DFT results

| crystal | symmetry | method | result | measured |
|---|---|---|---|---|
| Na2CdZnF6 | R-3 | r2SCAN | mass density 4.15 g/cm^3; energy of cohesion 3.69 eV per atom | - |
| CdHgMg | P4mm | r2SCAN | mass density 8.84 g/cm^3; energy relative to competing phases 40 meV atom⁻¹; energy of cohesion 1.19 eV per atom; DOS(EF) 0.31 per eV per atom | - |
| AuBrO | P21/c | r2SCAN+D4 | mass density 7.88 g/cm^3; energy relative to competing phases 35 meV atom⁻¹ | - |
| GaGeLi3O5 | Pna21 | r2SCAN | mass density 3.81 g/cm^3; energy relative to competing phases -5 meV atom⁻¹; energy of cohesion 4.74 eV per atom | - |
| HgCdV4O12 | P-1 | r2SCAN | mass density 5.43 g/cm^3; energy relative to competing phases 3 meV atom⁻¹; energy of cohesion 5.19 eV per atom | - |
| Tl2CdSiTe4 | I-42m | r2SCAN+rVV10 | mass density 6.99 g/cm^3; energy relative to competing phases -28 meV atom⁻¹; energy of cohesion 2.96 eV per atom | density = 7.075 g/cm³ (tetragonal, X-ray density) |
| B2Ba3Ir2 | I4/mcm | r2SCAN | mass density 7.20 g/cm^3; energy relative to competing phases 135 meV atom⁻¹; energy of cohesion 5.00 eV per atom; DOS(EF) 0.56 per eV per atom | - |
| Y3Ru4Zn2Sn5 | Immm | r2SCAN | mass density 8.22 g/cm^3; energy of cohesion 4.49 eV per atom; DOS(EF) 0.668 per eV per atom | - |
| Al3V | I4/mmm | r2SCAN | mass density 3.79 g/cm^3; energy relative to competing phases 39 meV atom⁻¹; energy of cohesion 4.16 eV per atom; DOS(EF) 0.30 per eV per atom | - |
| As2Se3 | R-3m | rev-vdW-DF2 | mass density 5.54 g/cm^3; energy relative to competing phases -31 meV atom⁻¹ | As2Se3 (amorphous): density = 4.61 g/cm³ (298 K) |
| CsPt2Bi2 | I4/mmm | r2SCAN+rVV10 | mass density 10.31 g/cm^3; energy relative to competing phases 88 meV atom⁻¹; energy of cohesion 3.90 eV per atom; DOS(EF) 0.49 per eV per atom | - |
| PdGa2 | Fm-3m | r2SCAN | mass density 7.87 g/cm^3; energy of cohesion 3.69 eV per atom; DOS(EF) 0.35 per eV per atom | - |
| AsI5La2Li2 | Cmmm | r2SCAN+rVV10 | mass density 4.69 g/cm^3; energy relative to competing phases 196 meV atom⁻¹; energy of cohesion 3.63 eV per atom | - |
| HgSn4Se4 | I-42m | PBE | mass density 5.25 g/cm^3; energy relative to competing phases 30 meV atom⁻¹; energy of cohesion 2.95 eV per atom | - |
| NbO4Sb | Cc | r2SCAN | mass density 5.62 g/cm^3; energy relative to competing phases 5 meV atom⁻¹; energy of cohesion 5.69 eV per atom | NbO4Sb (stibiocolumbite, Pna21): density = 5.68 g/cm³ (calculated from unit cell, X-ray) |
| AsNiTi | Pnma | r2SCAN | mass density 7.38 g/cm^3; energy relative to competing phases -36 meV atom⁻¹; energy of cohesion 4.89 eV per atom; DOS(EF) 0.65 per eV per atom | - |